{"formula": "ordered GaTe0.5Se0.5", "case": "freestanding sheet", "xc": "HSE06@PBE", "remark": "doubtful", "VBM depth below vacuum [eV]": 5.39}